{"compound": "cubic silicon", "space_group": "Fd-3m", "system": "Si-site Ni impurity at the Frank partial bounding an extrinsic stacking fault, Burgers vector 1/3⟨111⟩, line along ⟨110⟩, fault plane (111), core structure: 5/7 ring, with every atom fourfold, one defect per 15.4 Å of line", "method": "r²SCAN", "shortest interatomic distance to Ni at the core in charge state 0 [Å]": 2.22, "q_Löwdin(Ni) at the dislocation core, defect charge q = 0 [e]": 0.55, "distance from the dislocation core center to the most stable site, q = 0 [Å]": 1.1, "excess Voronoi volume of its most stable site in the clean dislocation core, for charge state 0 [%]": -3.9}